We ran r2SCAN+U on KFe$_{5}$O$_{6}$ [P1, triclinic] and found that its largest atomic moment is 3.70 μB, its magnetisation is 0.00 T, its size of the spin polarisation at Fermi level is 0.0 % and its lead of parallel spins over the best other order is -42 meV per magnetic atom.

When EuBeTaO5 [C2/c] is calculated with DFT (r2SCAN) (remark: the magnetic order is undecided), the largest atomic moment is 5.97 μB, the magnetisation is 0.75 T and the lead of parallel spins over the best other order is 0.4 meV per magnetic atom.

We ran DFT (r2SCAN) on AgCo$_{3}$CrSe$_{5}$ [Cm, monoclinic] and found that its largest atomic moment is 2.93 μB, its magnetisation is 0.00 T and its lead of parallel spins over the best other order is -107 meV per magnetic atom.

When K$_{4}$Fe$_{3}$RuO$_{8}$ [P-4, tetragonal] is calculated with DFT (r2SCAN), the largest atomic moment is 3.52 μB and the magnetisation is 0.00 T.